Calculations on Ca₂Ga₄GePt₃ in P-4m2 with DFT-r2SCAN yield an absorption cross section per particle volume (C_abs/V) for a small sphere immersed in water, 400 to 700 nm of 23 μm²/μm³ and an absorption cross section per particle volume (C_abs/V) for a small sphere immersed in water, 700 to 1350 nm of 4.3 μm²/μm³.